Calculations on one impact of a neutral 14 eV Ar atom on graphite(0001) surface (60° off normal, 0 K slab, initial line of flight 1.42 and 1.17 Å from two C atoms of the top layer, depth z positive into the slab from the outermost host atom) with r2SCAN molecular dynamics (remark: one trajectory, not a mean) yield a PE gain (t = 1.3 fs) of -0.03 eV, a PE gain (t = 9.2 fs) of 0.01 eV, a PE gain (t = 17.1 fs) of 0.21 eV, a PE gain (t = 25.1 fs) of 0.68 eV, a PE gain (t = 33.3 fs) of 1.46 eV and a PE gain (t = 42 fs) of 2.70 eV. Calculations on the recoil ejection of SiH from the surface of (110) face of silicon with one hydrogen atom bonded to each outermost atom (1.25 nm² cell, 0 K, one simulation of a 10.53 eV kick along the outward normal to the whole SiH unit, which is anchored by 3 Si-Si bonds and whose Si sits 1.22 Å below the top atom) with r2SCAN molecular dynamics yield a PE gain (t = 76.14 fs) of 8.43 eV and a PE gain (t = 98.74 fs) of 8.49 eV. With r2SCAN molecular dynamics, we obtain for one impact of a neutral 15 eV He atom on clean (100) surface of tungsten (normal incidence, impact parameters 1.21 and 1.58 Å to two top-layer W atoms, slab at 0 K, depth measured from the topmost host atom, positive inward) (remark: one trajectory, not a mean) a PE gain (t = 0.5 fs) of 0.05 eV, a PE gain (t = 2.9 fs) of 0.19 eV, a PE gain (t = 5.4 fs) of 0.55 eV, a PE gain (t = 7.8 fs) of 1.63 eV, a PE gain (t = 10.5 fs) of 5.79 eV and a PE gain (t = 14 fs) of 9.42 eV. Calculations on one impact of a neutral 50 eV Ar atom on bare m-HfO2(-111) surface (normal impact, in-plane distance from the aim point 0.83 Å for O (depth 1.0 Å) and 1.46 Å for Hf (depth 1.5 Å), sample at 0 K, depths referenced to the topmost host atom, negative outward) with r2SCAN molecular dynamics (remark: one trajectory, not a mean) yield a PE gain (t = 0.8 fs) of -0.03 eV, a PE gain (t = 5 fs) of 0.00 eV, a PE gain (t = 9.2 fs) of 0.46 eV, a PE gain (t = 13.4 fs) of 3.18 eV, a PE gain (t = 17.9 fs) of 11.32 eV and a PE gain (t = 23.4 fs) of 18.26 eV.